Calculated properties

Formula & Symmetry & System & Theory & Density of electronic states g(E) within roughly 0.2 eV on either side of the Fermi level [states/eV per atom] \\
\hline
MgSnSTe & P4/mmm & external pressure of 2 GPa & DFT (PBE) & 0.103 \\